Calculated properties

tetragonal Sc₅Ag₄Ga (space group P4/mmm); r²SCAN; bulk modulus B0 88 GPa
orthorhombic K₂SrCu(NO₂)₆ (space group Fmmm); r²SCAN; elastic constant C44 7.8 GPa; elastic constant C55 7.1 GPa; elastic constant C66 11.7 GPa
orthorhombic Sc₂Ir₂Ga (space group Immm); r²SCAN; average interband dielectric loss factor ε″ over the 800–2500 nm band 29
C12H8CoN10 (space group C2/m); r2SCAN+rVV10; electron band mass 8.80 m_e
tetragonal Ni₂CoAl (space group I4/mmm); r²SCAN; average volume per atom 11.2 Å³ per atom
triclinic C₈H₁₀O₄ (space group P1̄); r2SCAN+rVV10; E(VB) − E(VB−1) 0.06 eV
Ti5VGa6 (space group Immm); r²SCAN; calculated band-gap energy 0.00 eV
tetragonal LaAu₂InSn (space group P4/nmm); r²SCAN; plasma frequency ωp 4.63 eV; rms electron group velocity at EF 7.21 ×10⁵ m/s; product of resistivity and mean free path 18.2 ×10⁻¹⁶ Ω m²; smallest principal plasma frequency 4.27 eV; largest principal value of ωp 4.79 eV; electrical resistivity times electron mean free path (ρ·λ) for transport along the best axis 16.6 ×10⁻¹⁶ Ω m²
tetragonal PdAgZn₁₄ (space group P4/mmm); r²SCAN; 4d orbital population per Pd atom (occupied states) 9.6; centre of gravity of the occupied Pd 4d states with respect to the Fermi energy -3.74 eV; 4d orbital population per Ag atom (occupied states) 9.8; centre of gravity of the occupied Ag 4d states with respect to the Fermi energy -5.97 eV; 3d orbital population per Zn atom (occupied states) 10; centre of gravity of the occupied Zn 3d states with respect to the Fermi energy -8.09 eV
Ba(O2)5 (space group P4/mcc); r2SCAN+rVV10; average volume per atom 15.1 Å³ per atom
monoclinic K₃PuO₄(OH)₂·2H₂O (space group P2₁/c); r2SCAN+U; enthalpy of formation -1.71 eV atom⁻¹
orthorhombic TiCu₃Ga (space group Cmcm); r²SCAN; electric field gradient Vzz at Ti 0.12 ×10²¹ V/m²; Ti quadrupolar asymmetry parameter ηQ 0.25; unsigned quadrupole coupling constant (QCC) of Ti 0.746 MHz; highest ν_NQR(Ti) 0.159 MHz; electric field gradient Vzz at Ga 4.05 ×10²¹ V/m²; Ga quadrupolar asymmetry parameter ηQ 0.33
SrSn4Te6 (space group P1); r2SCAN+rVV10; calculated band-gap energy 0.25 eV
orthorhombic Mg₂ZrRh₂ (space group Cmmm); r²SCAN; CIELAB lightness L* 77; color coordinate a* 2; CIELAB b* 7; chroma in the CIE L*a*b* colour space 7
triclinic Zn₂Mn(AsO₄)₂ (space group P1̄); r2SCAN+U; average net Bader charge per Zn atom 1.42 e; average net Bader charge per Mn atom 1.58 e; average net Bader charge per As atom 2.83 e; average net Bader charge per O atom -1.26 e
RaPbSn (space group P3m1); r²SCAN; electron band mass 0.13 m_e
K3RaI4 (space group P63/mmc); r2SCAN+rVV10; g(EF) 0.030 per eV per atom
monoclinic La₈Co₂Pt₃ (space group C2/m); r²SCAN; 5d orbital population per Pt atom (occupied states) 8.9; centre of gravity of the occupied Pt 5d states with respect to the Fermi energy -3.81 eV
Ba2CrZrO6 (space group I4/mmm); r2SCAN+U; bulk modulus B0 170 GPa
tetragonal Zr₂CrIr₂CuAl₂ (space group P4̄m2); r²SCAN; avg. Bader vol. (Zr) 12.7 Å3; avg. Bader vol. (Cr) 13.7 Å3; avg. Bader vol. (Ir) 27.8 Å3; avg. Bader vol. (Cu) 14.6 Å3; avg. Bader vol. (Al) 8.4 Å3
monoclinic Pb₂InBr₅ (space group P2₁/c); r2SCAN+rVV10; bulk modulus B0 26 GPa
tetragonal Ca₂PdPt₄Sb₃ (space group P4̄m2); r²SCAN; wavelength of the reflectance dip 410 nm; reflectance at the dip 35 %
rhombohedral CaRhF₆ (space group R3̄); r²SCAN; bulk modulus B0 17 GPa
Mg8PdGa2 (space group C2/m); r²SCAN; optical absorption per unit volume of a small spherical particle in water between 400 and 700 nm 9.4 μm²/μm³; optical absorption per unit volume of a small spherical particle in water between 700 and 1350 nm 3.0 μm²/μm³